Crystal	Symmetry	System	Theory	Result	lab value
Co2FeAl	Fm-3m	-2% (001) biaxial strain	PBEsol+SOC	net moment 1.2 μB per atom	unstrained Co2FeAl (L2_1, Fm-3m): saturation moment per atom 1.32 μB (4 K)
TiMoS2Te2	P3m1	-	HSE06+D3(BJ)	energy of formation -0.8 eV per atom	-
Mn2Fe3	C2/m	-	PBEsol+SOC	net moment 1.5 μB per atom	-
Ti2CoIr2CuGa2	P-4m2	-	PBEsol+DMFT	largest lasting moment of a d shell in the paramagnet 0.816 μB; largest instantaneous moment of a d shell 1.557 μB; mass enhancement of the quasiparticles 1.842	-
ScAlGe	I4/mmm	-	SG4	energy of formation -0.7 eV per atom	-
Si3Ge2Sn	Imm2	-	DFT (PBEsol)	volume 23 Å³ per atom	-
HfTi3N4	I4/mmm	-	HSE06 hybrid DFT	calculated band gap 0.0 eV	-
LaHfN2I	P21/m	P = 2 GPa	HSE06 hybrid DFT	volume 23 Å³ per atom	-